Crystal  Space group  Functional  Enthalpy of formation [eV per atom]
Cu2Ge(PO4)2(OH)2·4H2O  P21/c  DFT-r2SCAN  -1.43
C12H2Cl2N8O14  P21/c  r2SCAN+rVV10  -0.10
orthorhombic B3BeMo3Ta  Amm2  DFT-r2SCAN  -0.58
RbNaSn2As2  P3m1  r2SCAN+rVV10  -0.45